Computed values

At the PBEsol on r2SCAN geometries level, an extra Co atom in amorphous Hf2Si2O5N2 (charge +2, Fermi level at mid-gap, mean over cells' lowest sites) (remark: not checked against measurements; a learned potential made the glass) shows a solution energy (against bulk Co) of 2.16 eV and a solution energy (against a free Co atom) of -3.66 eV.